crystal	case	functional	remark	log10 of the uptake rate on Mo(110) over that on AlN (250 °C)
adsorbate-free Mo(110) paired with AlN(0001) bearing one NH2 or NH3 on each surface Al atom in a 3:1 ratio	initial uptake of MoCl5 after the inhibitor aniline (100 Pa; a full layer wherever it stays), precursor at 10 Pa	transition-state theory on r²SCAN+rVV10 (no better than guessing on published processes)	this method missed its lab check on sticking probabilities; first steps on ideal surfaces, not a film's selectivity; this approach missed its lab check on selectivity; uptake on AlN may be too low	3.2